Computed values

AM05 gives monoclinic Cu2ZnIn2SeS4 in #8 (remark: doubtful: it includes the strain energy of another functional's geometry) a ΔE_mix vs. Cm Cu2ZnIn2Se5 and Cm Cu2ZnIn2S5 of 8.232 meV per atom.